First-principles data

* an extra Ir atom in amorphous HfO2, Fermi level at mid-gap: r2SCAN (remark: not checked against measurements; a learned potential made the glass) lowest-energy charge state 1 e
* gas-phase oxidative insertion of Ir(acac) into CH3OH to give IrH(CH3O)(acac), acac: acetylacetonate: ωB97M-V//ωB97X-D3(BJ) κ_Eck at 100 °C for the highest-lying TS 1, κ_Eck at 200 °C for the highest-lying TS 1, κ_Eck at 300 °C for the highest-lying TS 1, κ_Eck at 400 °C for the highest-lying TS 1